## Cs2Cu(SH)S(001) surface (C2/m)
r²SCAN+rVV10 results
surface energy: 0.3 J/m2